Computed values

## Li3ScO3 in Cm
r2SCAN results
net spin moment: 0.00 μB/atom